Computed values

| Formula | Symmetry | Case | Theory | Volume [Å³/atom] |
|---|---|---|---|---|
| HPbSeCl | C2/m | +3% biaxial strain in the (001) plane | r2SCAN+rVV10 | 24.7 |
| LaTaGe | P4/nmm | - | OFR2 | 22.8 |